First-principles data

## Al₂SiO₅ glass, one Ne atom, at rest in the lowest-energy site of one cell, centered 2.95 Å from the nearest atom of the pristine glass, shortest contact Ne–O 2.98 Å
r2SCAN+rVV10 results
remark: a learned potential made the glass; bonds of the glass change
neon partial charge from Bader analysis: -0.02 e
maximum atomic displacement of the glass: 0.46 Å
glass deformation energy E_def: 0.02 eV